AgFr2SbCl6 [Fm-3m], neutral interstitial H atom, 30-atom simulation cell by HSE06 => calculated widest gap near the Fermi level 2.328 eV, calculated gap between filled and empty levels 2.328 eV, net spin moment of the cell 1 μB
Al6Ga4P5Sb5 [P1] by r2SCAN => calculated widest gap near the Fermi level 0.283 eV, calculated gap between filled and empty levels 0.283 eV
AlGaCu2Se4 [I-42m], Zn dopant on an Al site, on 1 of 5 sublattice sites by HSE06 => calculated widest gap near the Fermi level 1.359 eV, calculated gap between filled and empty levels 0.000 eV; vs measured: undoped CuAl0.5Ga0.5Se2 (alloy): band gap = 2.21 eV (single crystal, 10 K, from A exciton series, wavelength-modulated reflectivity)
MgAlNO [Pca21], Ga substituting for Al, 25% Ga by HSE06 => calculated widest gap near the Fermi level 4.134 eV, calculated gap between filled and empty levels 4.134 eV
In5Ga3P6Sb2 [Fmm2] by HSE06 => calculated widest gap near the Fermi level 1.070 eV, calculated gap between filled and empty levels 1.070 eV
HfAgYS4 [Imma] by PBEsol => calculated widest gap near the Fermi level 0.533 eV, calculated gap between filled and empty levels 0.533 eV
Al2Ag2STe3 [C2], Br dopant on a S site, on 1 of 4 sublattice sites by HSE06 => calculated widest gap near the Fermi level 1.816 eV, calculated gap between filled and empty levels 0.000 eV
ZnTe [F-43m] by DD-RSH-CAM => calculated widest gap near the Fermi level 2.458 eV, calculated gap between filled and empty levels 2.458 eV; vs measured: band gap = 2.26 eV (298 K)
Ba2LaRuO6 [R-3], Lu substituting for Ba, 1 in 6 by r2SCAN (remark: not the ground state; doubtful) => calculated widest gap near the Fermi level 1.419 eV
CaZrO3 [R-3], Cl substituting for O, 1 in 18 by HSE06 => calculated widest gap near the Fermi level 5.374 eV, calculated gap between filled and empty levels 0.000 eV
GeSi11 [R3], Sn substituting for Ge, 1 in 4 by HSE06 => calculated widest gap near the Fermi level 0.925 eV, calculated gap between filled and empty levels 0.925 eV
In2Ge2O7 (indium germanate) [I41/amd], Bi dopant on an In site, on 1 of 8 sublattice sites by HSE06 => calculated widest gap near the Fermi level 2.855 eV, calculated gap between filled and empty levels 2.855 eV; vs measured: undoped In2Ge2O7 (C2/m): band gap = 4.43 eV
Cd4Se3Te [Pm] by CAM-B3LYP+SOC => calculated widest gap near the Fermi level 3.351 eV, calculated gap between filled and empty levels 3.351 eV
AlGa5N3Sb3 [Cm] by HSE12 (remark: doubtful: the k-mesh, or the interpolation on it, may be too coarse) => calculated widest gap near the Fermi level 0.954 eV, calculated gap between filled and empty levels 0.954 eV
RbGeFBr2 [P21/m], Ga substituting for Ge, 1 in 6 by PBEsol (remark: doubtful) => calculated widest gap near the Fermi level 1.503 eV
tetragonal perovskite cesium strontium chloride, Br dopant on a Cl site (2-fold site), on 1 of 18 sublattice sites by HSE06 => calculated widest gap near the Fermi level 6.303 eV, calculated gap between filled and empty levels 6.303 eV